Computed values

* SiCl3* → SiCl2* + Cl* on Ir(111): harmonic transition-state theory on rev-vdW-DF2 (remark: this method missed its lab check on barriers) log10 kf(200 °C) in s⁻¹ 8.7, log10 kf(300 °C) in s⁻¹ 9.3, log10 kf(400 °C) in s⁻¹ 9.8, log10 of the reverse reaction rate per site in s⁻¹ at unit coverages and 300 °C 5.3
* amorphous In-Zn-O with In:Zn = 1:1, O atom (bonded to 4 In; 3.58 Å from the defect) at an O vacancy holding one H (charge -1; as H on metal; the missing O was bonded to 4 In; nearest metals In at 1.9 Å, In at 2.1 Å, In at 2.3 Å, In at 2.6 Å and Zn at 3.1 Å): r2SCAN meta-GGA (remark: such values missed their lab check; a learned potential made the glass; it may ionize in a larger cell; metals trap two of the electrons, and in HSE06 such forms are almost never as stable as charge +1) ¹⁷O C_Q 3.25 MHz, quadrupole asymmetry parameter η 0.44
* interstitial F in a non-crystalline In-Ga-Zn mixed oxide (In:Ga:Zn = 3:1:1 by moles of metal), site where it relaxes to a fluoride ion in charge state -1, F coordinated to two In atoms at 2.11 and 2.30 Å, EF at the CBM, relative to ½F2: HSE06 hybrid DFT (remark: a learned potential made the glass; not checked against measurements; one site in one model) formation energy at charge -1 -2.61 eV
* W_i in amorphous W4N, relaxed from the largest voids, site-averaged: RPBE on r2SCAN geometries (remark: the same calculation in r2SCAN missed its lab check; a learned potential made the glass; single hops understate the barrier to diffusion) minimum single-hop barrier 1.32 eV, E_sol(TS) of the lowest-barrier hop, ref. bulk W 2.97 eV
* 4H-SiC, Ni at the Si position (Ni_Si), 4H polytype, charge -2, spin 1, on the hexagonal site of Si, about C3v symmetry, nucleus: Si with 4 C at 1.81 to 1.91 Å, 3.05 Å from the atom with the most spin, mean of 3 alike: HSE06 hybrid DFT (remark: the isotropic part lacks core polarization) smallest-magnitude principal value of the ²⁹Si hyperfine tensor -6.82 MHz, median-magnitude eigenvalue of A(²⁹Si) -7.08 MHz, largest-magnitude principal value of the ²⁹Si hyperfine tensor -9.32 MHz
* wurtzite AlN with In on 50% of the cation sites, stress-free, one quasi-random Al24In24N48 cell, lowest unconstrained path found for polarization reversal in 48 formula units: HSE06 on r2SCAN+rVV10 geometries calculated Eg (at the transition state) 1.9 eV
* gas-phase dissociative electron attachment e⁻ + HNEt2 → CH3CH2NHCH2CH2⁻ + H, parent molecule: diethylamine: ωB97M-V//ωB97X-D3(BJ) (remark: not checked against measurements) minimum energy thermochemically required for the reaction at 0 K 4.04 eV
* InGaZnO4 in a low-density amorphous state at 5.53 g/cm³, O atom (bonded to 1 In, 1 Ga and 2 Zn; 3.15 Å from the defect) at an O vacancy holding one H (charge -1; as H on metal; the missing O was bonded to 2 In and 1 Ga; nearest metals In at 1.9 Å, Ga at 1.9 Å, In at 2.1 Å, Zn at 3.9 Å and Zn at 3.9 Å): LAK on r2SCAN geometries (remark: such values missed their lab check; a learned potential made the glass; metals trap two of the electrons, and in HSE06 such forms are almost never as stable as charge +1) ¹⁷O C_Q -2.72 MHz
* sigma-3 asymmetric tilt grain boundary (77-5)/(-1 -1 11) with tilt axis [1-10] in fcc Cu: r2SCAN meta-GGA (remark: this method missed its lab check; may depend on the cell's size) excess energy of the grain boundary per unit area 0.659 J m-2, excess volume divided by interface area, δV 0.16 angstrom
* monoclinic HfO2(-111) hydroxylated to 2.3 bridged and 2.3 terminal OH groups/nm², surface O atom (bonded to Hf, and to Ti of the adsorbate; accepting an H bond from O; 0.1 Å above the adsorbate-free surface's top heavy atom) beside the adsorbed product of the step O-H* + TiCl4 → O-TiCl3* + HCl, adsorption density 0.76 nm⁻²: r2SCAN ΔSCF on r2SCAN+rVV10 geometries (remark: its lab check passed, but had no case like this; the product may have lower forms) O 1s binding energy (referenced to the vacuum level of the adsorbate-free surface, calibrated to one measured line) 535.45 eV, ΔBE(O 1s) vs. the substrate peak 0.25 eV, initial-state contribution to the O 1s core-level shift relative to the substrate peak 0.39 eV, core-hole screening contribution to the O 1s BE shift relative to the substrate signal -0.14 eV
* amorphous In-Ga-Zn oxide (In:Ga:Zn = 4:1:1), O atom (bonded to 3 In and 1 Ga; 2.73 Å from the defect) at an O vacancy holding two H (charge 0; as two H on metals; the missing O was bonded to 2 In, 1 Ga and 1 Zn; nearest metals Ga at 2.0 Å, In at 2.4 Å, Zn at 2.4 Å, In at 2.5 Å and In at 3.2 Å): LAK on r2SCAN geometries (remark: such values missed their lab check; a learned potential made the glass) ¹⁷O C_Q -1.76 MHz
* ring cleavage of surface-bound cyclo[C(C)CCHCHCH] to give the open-chain species CCHCHCHCC* on Rh(111): rev-vdW-DF2 transition-state C–C bond length for the bond being broken 1.94 angstrom, imaginary frequency of the transition state (magnitude, rigid slab) 373 cm^-1, net Bader charge of the adsorbate at the transition state -0.59 e, ZPVE correction to the forward barrier height -0.06 eV
* W(110)-mediated cleavage of adsorbed cyclo[CH(O)CHCHCHCH] into surface-bound C5H5 and O fragments: optB88-vdW//rev-vdW-DF2 (remark: the same calculation in rev-vdW-DF2 missed its lab check) transition-state energy relative to the adsorbed reactant 0.22 eV
* the reaction CH3N(C)CHC* → CH3NC* + CHC* on Ni(111): rev-vdW-DF2 breaking C-N bond distance at the TS 2.05 angstrom, imaginary frequency of the transition state (magnitude, rigid slab) 388 cm^-1, net Bader charge of the adsorbate at the transition state -0.81 e, ZPVE correction to the forward barrier height -0.12 eV
* gaseous PI3, name: phosphorus triiodide: ωB97X-D3(BJ) zero-point energy 0.087 eV
* two-atom system of uncharged H and B in free space, lowest-lying state found, central collision (b = 0), energy in the centre-of-mass frame: scalar-relativistic r2SCAN (remark: not checked against measurements) distance of closest approach r0 at E = 1 eV 0.792 angstrom, distance of closest approach r0 at E = 3 eV 0.735 angstrom, distance of closest approach r0 at E = 10 eV 0.615 angstrom, distance of closest approach r0 at E = 30 eV 0.457 angstrom, distance of closest approach r0 at E = 100 eV 0.2672 angstrom, distance of closest approach r0 at E = 300 eV 0.1335 angstrom
* a Si dangling bond (backed by two Si and one O) near the interface of HfO2/SiO2 on Si(001), 0.5 Å into the Si from interface 4, the lower (001) face of Si against SiO2, total charge +1, reaction: Si-H + H on an anion → bare Si + H2: r2SCAN meta-GGA (remark: one path at one site in one model; the same calculation in HSE06 missed its lab check) transition-state energy ETS referenced to an isolated neutral DB, H2(g) and a hole at the silicon valence band edge 0.43 eV, product-state energy referenced to the neutral dangling bond alone, gaseous H2 and a hole at the valence band edge of Si -0.17 eV
* amorphous Ta2O5 with 4.7 OH per nm², reaction [C2H5O]* + MoCl5 → Cl* + [C2H5O]MoCl4 at a full inhibitor layer of ethanol (bound by EtOH + OH* → C2H5O* + H2O; 4.7 per nm²), less one molecule per cell,, 1.27 nm² cell: rev-vdW-DF2//r2SCAN+rVV10 (remark: not checked against measurements; from a constrained structure, not a true saddle; one patch of a glass that a learned potential made; the slab has a lower form; the top may be a constrained point on the way into the layer) ETS relative to the separated reactants -0.30 eV
* interstitial H near the interface of Al2O3 on As-terminated In0.5Ga0.5As(001), defect 1.6 Å deep in In0.5Ga0.5As from its bottom As-terminated (001) face (interface 2, with Al2O3), +1 state bonded to 1 As, -1 state to 1 As: HISS (remark: one site in one model; its depth differs with its charge; the same calculation in HSE06 missed its lab check) effective correlation energy U_eff at charge state 0 -0.12 eV
* the reaction C2H5* → CH3* + CH2* on Hf/N-terminated HfN(100): optB88-vdW//rev-vdW-DF2 (remark: the same calculation in rev-vdW-DF2 missed its lab check; the program warned about an electronic state) transition-state energy relative to the adsorbed reactant 1.80 eV
* aqueous species Ti(PO4)(OH)3(H2O)²⁻, distorted octahedral, singlet, ligand bound by 2 phosphoryl O; ligand, in any protonation state: phosphate: B3LYP-D4/C-PCM with no outer waters O-H bond distance (most positive H) 0.969 angstrom, zero-point vibrational energy 208.7 kJ/mol, Ti coordination number 6
* rutile GeO2, P interstitial defect (P_i), at the global minimum of its migration energy profile: r2SCAN meta-GGA (remark: not checked against measurements) min eig(Pij), elastic dipole tensor, q = +3, EF − E_VBM = 0 (positive for expansion) 29.9 eV, median eigenvalue of Pij for q = +3 and EF = Ev (positive = lattice expansion) 31.0 eV, largest principal value of the elastic dipole tensor in charge state +3 with the Fermi level at the VBM (positive for lattice expansion) 35.5 eV
* clean InN(0001) with N adatoms, reaction 2 N (adatoms) → N2(g) (desorption of a group V dimer) at two adatoms in neighbouring hollows (bare N and bare N), not counting the cost of moving one adatom there from the 2×2 pattern, 1.30 nm² cell: RPBE//r2SCAN+rVV10 (remark: not checked against measurements; a spin crossing wasn't calculated) Ea 1.75 eV, Ea,rev (from adsorbed products) 4.94 eV
* Br-terminated Si(111) with one Br per top-layer Si atom, etch step (*Si)3SiBr + HBr(g) → (*Si)2SiBr2 + *SiH (HBr breaking the Si-Si back bond), simulation cell with a 1.15 nm² cross-section parallel to the surface: RPBE//r2SCAN+rVV10 (remark: not checked against measurements) adsorption energy of the reactant in the initial state, negative when bound 0.06 eV, energy of the product relative to the separated reactants 3.32 eV